Calculated properties

Within GGA-PBE, Ge$_{4}$TeS$_{3}$ (R3m) (remark: doubtful: the cell and its end members may not have kept one structure) is found to have an energy of mixing from GeTe and GeS in the R3m structure of 28.99 meV/atom.